Simulation summary

[r2SCAN meta-GGA] (11-20)-oriented TlScS2 surface [#194], 7.5 Å film: ionization potential = 5.0 eV
[DFT (PBE)] (001)-oriented rock-salt titanium(III) nitride surface [#225], 6.4 Å film: workfunction = 2.9 eV; vs experimental value: TiN (Fm-3m): work function 3.74 eV
[PBE+D3] wurtzite magnesium telluride [#186], I dopant on a Te site, under -0.5% of biaxial strain in the (0001) plane, 1 in 18 (remark: doubtful): cell spin magnetic moment = 0.286 μB, highest spin magnetic moment among all atomic sites = 0.027 μB
[DFT (PBEsol)] α-sodium aluminum dioxide: volume per atom = 9 Å3/atom